[DFT-PBEsol] TiSc4N5 in I4/mmm, neutral titanium-site vacancy (V_Ti), periodic cell with 50 atoms: DOS near EF (about ±0.4 eV) = 0.081 states/eV per atom
[DFT-r2SCAN] Pd4Sr2As3 in I-4m2, cobalt replacing palladium (Co_Pd) (3-fold site), on 1 of 20 sublattice sites: DOS near EF (about ±0.4 eV) = 0.427 states/eV per atom
[DFT-r2SCAN] Fe2CrMn5Mo4 in C2/m (remark: doubtful: the average over energy may be far from the value at the Fermi level itself, and can even change the other way): DOS near EF (about ±0.4 eV) = 1.175 states/eV per atom
[DFT-PBEsol] NbTaAs2Se2 in C2/c: DOS near EF (about ±0.4 eV) = 0.615 states/eV per atom, Γ-point frequency of the computational cell's topmost phonon branch = 287.3 1/cm
[AM05] ε-trinickel nitride, sulfur replacing nitrogen (S_N), x_S = 25%: DOS near EF (about ±0.4 eV) = 0.652 states/eV per atom
[DFT-r2SCAN] Y8Ge3PS4 in R-3m, neutral sulfur-site vacancy (V_S) (site 1 of 2), periodic cell with 32 atoms: DOS near EF (about ±0.4 eV) = 0.248 states/eV per atom
[DFT-PBEsol] Ru6TaTi in P4/mmm: DOS near EF (about ±0.4 eV) = 1.145 states/eV per atom
[optB88-vdW] SrMg4Ge3 in P4/mmm, Ca substituting for Sr, 1 in 4: DOS near EF (about ±0.4 eV) = 0.165 states/eV per atom